First-principles data

Cu-doped (202̄1)[12̄10] symmetric tilt GB in hcp Ru, 0.72 nm² per solute atom | RPBE (remark: the same calculation in r2SCAN missed its lab check) | segregation energy at the most stable site, relative to a substitutional site in bulk Ru (negative = favorable segregation): -0.56 eV